Simulation summary

Crystal & Symmetry & Functional & Remark & Mixing energy relative to Sn₂GeSi and Pb₂GeSi in the I212121 structure [meV/atom] \\
\hline
Pb₃SnGe₂Si₂ & C2, no. 5 & HISS & doubtful: it includes the strain energy of another functional's geometry & 0.945 \\
SnPbGeSi & I212121 & MS1 & doubtful: it includes the strain energy of another functional's geometry & -7.389 \\